Calculated properties

compound; system; functional; result
[Cu(C₆H₅O)(H₂O)₅]+ (solvent: water); "octahedral, doublet, ligand bound by 1 phenolic O; ligand, in any protonation state: phenolate"; B3LYP-D4/C-PCM with 12 explicit outer waters; "mean bond length from Cu to the ligand's phenolic O 1.979 Å; average copper–water bond length 2.212 angstrom; H-bond count with outer waters (solute as donor) 10; number of hydrogen bonds donated to the solute by outer-shell water molecules 5"
aqueous [Cu(C₆H₄O₂)(OH)(H₂O)]⁻ ion; "square planar, doublet, ligand bound by 2 phenolic O; ligand, in any protonation state: catecholate"; B3LYP-D4/C-PCM with 12 explicit outer waters; "mean bond length from Cu to the ligand's phenolic O 1.956 Å; d_avg(Cu–OH) 1.927 angstrom; average copper–water bond length 2.021 angstrom; H-bond count with outer waters (solute as donor) 3; number of hydrogen bonds donated to the solute by outer-shell water molecules 6"